With r²SCAN on r²SCAN+rVV10 geometries, we obtain for an O atom (in C12H14O3Y; bonded to O and C; one of 2 alike) of the adsorbed product of the step O-Y(MeCp)2* + O3 → O-Y(MeCp)(MeCpO3)* (earlier: Y(MeCp)3 binds at O-H and loses MeCp as MeCpH) on α-cristobalite SiO2(101) with 4.9 single silanols per nm² (coverage 0.61 per nm²) (remark: the product may have lower forms; less sure, as electrons probably drifted into a level that the hole pulls down) a Bader charge of O (with the core hole, counting its charge) of -0.28 e and an adsorbate's gain of Bader electrons with the core hole (which overstates the charge transfer) of 0.07.

With r²SCAN, we obtain for C on O's site next to Mo on In's site in bixbyite In2O3 (Ia-3) (charge +1, on the In site with 6 O at 2.13 to 2.23 Å) a Bader charge of In (mean over 2 atoms 3.9 Å from the defect's centre) of 1.93 e and a Bader charge of O (one atom 4.8 Å from the defect's centre) of -1.27 e.